DFT results

1. HfZrSe3Te in No. 12, isolated sheet, 3L: r²SCAN+rVV10 electron affinity 5.21 eV